monoclinic Zr2Ti4MoN7 (C2/m), (100) face, 9.6 Å slab / MS0 / calculated energy gap 0.00 eV